Calculated properties

[HSE06 on r2SCAN geometries] initially bare amorphous HfO2, then modified (added HCl: 2.5 per nm²), recoil ejection of Hf from the surface, kick along the outward normal to the Hf atom, which has 5 Hf-O and 2 Hf-Cl bonds to the surface and lies 1.56 Å below the highest atom, 1.19 nm² cell at 0 K (remark: not checked against measurements; a learned potential made the glass): single-point removal energy of neutral Hf with no geometry optimization = 23.67 eV